Calculated properties

crystal & space group & case & theory & remark & result \\
\hline
(001) facet of monoclinic-phase HfO2, fluorinated to 7.6 bridging F per nm² & - & Si atom (bonded to 3 C and Cl) of intact adsorbed SiMe3Cl, coverage 0.95 per nm² & r2SCAN on r2SCAN+rVV10 geometries & one of several forms of this termination; the surface is metastable, as it has a lower form; at best metastable, as a reacted form is lower & Bader effective charge of silicon in the ground state 2.79 e; Bader charge on core-ionised Si, counting the hole's positive charge 1.88 e; Bader electrons gained by the adsorbate upon core-hole creation (overestimates the charge transfer) 0.08 \\
cubic Y2O3 & - & Si_Y–v_O complex, charge +3, on the Y site with 6 O at 2.25 to 2.33 Å, atom: Si with 4 O at 1.67 to 1.69 Å, part of the defect & r2SCAN meta-GGA & - & ground-state partial charge on silicon from Bader analysis 3.16 e \\
Si0.5Ge0.5(100)-(2×1):H with one H per dimer atom & - & surface Si atom (bonded to H, Si and Ge, and to C of the adsorbate; 0.1 Å above the adsorbate-free surface's top heavy atom) beside reacted ZnMe2 (split into CH3Zn (on Ge) and CH3 (on Si)), coverage 0.82 per nm² & r2SCAN on r2SCAN+rVV10 geometries & one random arrangement of the alloy; other products may be lower & Bader effective charge of silicon in the ground state 1.44 e; Bader charge on core-ionised Si, counting the hole's positive charge 0.31 e \\
pristine NiSi(010) in the Pnma setting with b as the smallest lattice parameter & - & surface Si atom (bonded to 4 Ni and Si, and to O of the adsorbate; level with the adsorbate-free surface's top heavy atom) beside intact adsorbed SiMe3(OH), coverage 0.89 per nm² & r2SCAN on r2SCAN+rVV10 geometries & the thin slab distorts; the surface is metastable, as it has a lower form & Bader effective charge of silicon in the ground state 0.80 e; Bader charge on core-ionised Si, counting the hole's positive charge 0.10 e \\
orthorhombic N2 O1 Si2 & Cmc2_1, orthorhombic & C_N–C_N complex, charge +2, atom: Si with 1 O at 1.58 Å, 1 N at 1.65 Å and 2 C at 1.75 to 1.94 Å, 1.8 Å from the defect & r2SCAN meta-GGA & - & ground-state partial charge on silicon from Bader analysis 2.96 e; Bader charge difference Δq of Si (defective minus pristine crystal) -0.17 e \\
dimerized Si(100) (2×1) fully covered by NH2/H pairs, one per dimer, with the NH2 groups in line along one side of the row & - & surface Si atom (bonded to 3 Si, and to F of the adsorbate; 2.8 Å below the adsorbate-free surface's top heavy atom) beside reacted NF3 (split into N (on Si) and 3 × F (on Si)), coverage 0.85 per nm² & r2SCAN on r2SCAN+rVV10 geometries & other products may be lower & Bader effective charge of silicon in the ground state 0.80 e; Bader charge on core-ionised Si, counting the hole's positive charge -0.26 e \\
tetragonal O4 Si1 Zr1 & I4_1/amd, tetragonal & F_O–H_i complex, charge 0, atom: Si with 1 H at 1.45 Å, 3 O at 1.64 to 1.65 Å and 1 F at 2.12 Å, 1.5 Å from the defect & r2SCAN meta-GGA & - & ground-state partial charge on silicon from Bader analysis 3.08 e; Bader charge difference Δq of Si (defective minus pristine crystal) -0.11 e \\
4H-SiC & P6_3mc, hexagonal & Cl_C, 4H polytype, charge +1, on the C site with 4 Si at 1.88 to 1.90 Å, atom: Si with 3 C at 1.84 to 1.85 Å and 3 Si at 2.48 to 2.50 Å, 2.6 Å from the defect & r2SCAN meta-GGA & the ground state's spin is unsure & ground-state partial charge on silicon from Bader analysis 1.96 e; Bader charge difference Δq of Si (defective minus pristine crystal) -0.78 e \\
bare Pt(111) surface & - & Si atom (in C5H16NSi2; bonded to N and 2 C, and to Pt of the surface) of reacted SiMe3(NHSiMe3) (split into C5H16NSi2 (on Pt) and CH3 (on Pt)), coverage 0.94 per nm² & r2SCAN on r2SCAN+rVV10 geometries & other products may be lower & Bader effective charge of silicon in the ground state 2.65 e; Bader charge on core-ionised Si, counting the hole's positive charge 1.67 e; Bader electrons gained by the adsorbate upon core-hole creation (overestimates the charge transfer) 1.18 \\
β-Si3N4 & - & Hf_Si–P_Si complex, charge +1 & r2SCAN meta-GGA & - & average partial charge from Bader analysis of 2 silicon atoms 3.2 Å away from the defect center 3.08 e; Bader charge of one N atom 3.3 Å from the defect center -2.30 e; Bader charge of one Si atom 3.4 Å from the defect center 3.09 e; average partial charge from Bader analysis of 2 silicon atoms 4.2 Å away from the defect center 3.09 e \\
monoclinic ZrO2 & P2_1/c, monoclinic & Nb_Zr–Si_Zr complex, charge +1, atom: Si with 4 O at 1.64 to 1.71 Å, part of the defect & r2SCAN meta-GGA & - & ground-state partial charge on silicon from Bader analysis 3.16 e \\
MoSi2 & I4/mmm & cleavage through a sheet of Si on Mo sites in the (001) plane, C11b structure, 2.44 Si per nm² or 1 per 4 primitive cells of the plane, neutral cell, cut between atomic planes 1.33 Å apart, with Si outermost on both sides, with Si in the crystal before cleaving & r2SCAN meta-GGA & - & net Bader charge of silicon 0.14 e; closest Si–Si separation 2.611 Å; expansion perpendicular to the sheet -0.01 Å \\
pristine (010) facet of β-phase Ga2O3 & - & Si atom (in C4H12N2Si; bonded to 2 N, and to 2 O of the surface) of reacted SiH(NMe2)3 (split into C4H12N2Si (on Ga and O), H (on Ga) and C2H6N (on Ga)), coverage 0.73 per nm² & r2SCAN on r2SCAN+rVV10 geometries & the surface is metastable, as it has a lower form; other products may be lower & Bader effective charge of silicon in the ground state 3.11 e; Bader charge on core-ionised Si, counting the hole's positive charge 3.15 e; Bader electrons gained by the adsorbate upon core-hole creation (overestimates the charge transfer) 0.43 \\
wurtzite AlN & P6_3mc, hexagonal & Ga_Al–Si_Al complex, charge -1, atom: Si with 4 N at 1.68 to 1.80 Å, part of the defect & r2SCAN meta-GGA & - & ground-state partial charge on silicon from Bader analysis 3.05 e \\
hydroxylated anatase TiO2(001) at a terminal OH coverage of 4.7 nm⁻² & - & Si atom (in H2ISi; bonded to 2 H and I, and to O of the surface) of reacted SiH2I2 (split into H2ISi (on O) and I (on Ti)), coverage 0.78 per nm² & r2SCAN on r2SCAN+rVV10 geometries & the real surface's full reconstruction is left out; other products may be lower & Bader effective charge of silicon in the ground state 2.67 e; Bader charge on core-ionised Si, counting the hole's positive charge 1.91 e; Bader electrons gained by the adsorbate upon core-hole creation (overestimates the charge transfer) 0.33 \\
pristine TiN(100) & - & Si atom (in C3H9Si; bonded to 3 C, and to N of the surface) of the adsorbed product of the step SiMe3(NHSiMe3) → SiMe3* + NHSiMe3*, coverage 0.86 per nm² & r2SCAN on r2SCAN+rVV10 geometries & the program warned about the relaxation's electronic state; the product may have lower forms & Bader effective charge of silicon in the ground state 2.83 e \\